Simulation summary

Cs2PdI2Cl4(1 0 0) surface (space group I4/mmm), film thickness 16.1 Å
functional: DFT-HSE06
calculated minimum direct band gap: 2.011 eV

strontium gold phosphide SrAuP (space group P2_13), (0 0 1)-oriented surface, film thickness 6.5 Å
functional: DFT-HSE06
calculated minimum direct band gap: 0.958 eV